First-principles data

amorphous InGaZnO4 quenched at 3 K/ps, H atom (neighbours Ga at 1.52 Å (which has 3 O), Zn at 2.18 Å (4 O); nearest O at 2.04 and 2.60 Å) at an O vacancy holding one H (charge -1; as H on metal; the missing O was bonded to 1 In, 1 Ga and 2 Zn; nearest metals Ga at 1.2 Å, Ga at 1.7 Å, Ga at 2.8 Å, Zn at 3.0 Å and In at 3.3 Å) by r2SCAN (remark: such values missed their lab check, which had only other elements; a learned potential made the glass; it may ionize in a larger cell; metals trap two of the electrons, and in HSE06 such forms are almost never as stable as charge +1) → quadrupolar coupling C_Q(²H) 0.079 MHz, quadrupolar asymmetry parameter ηQ 0.12